Simulation summary

Formula & Space group & Method & Highest zone-centre vibration of the computed cell [cm⁻¹] \\
\hline
trigonal OsBa₂O₆ & No. 164 & PBEsol & 794.1 \\